DFT results

Formula; Case; Functional; Remark; Harmonic freq. (intensity-weighted avg.) [1/cm]
α-cristobalite SiO2(101) with 4.9 single silanols per nm²; "band of the Si-O stretch of O bonded to Ir and Si (mixed with the rock of CH2 bonded to two C; 2 modes per cell) at the reacting site after the step O-H* + Ir(EtCp)(cod) → O-Ir(cod)* + EtCpH (cod = 1,5-cyclooctadiene), 1.6 nm² cell"; r2SCAN+rVV10; "such values missed their lab check in r2SCAN+rVV10; the product may have lower forms"; 1017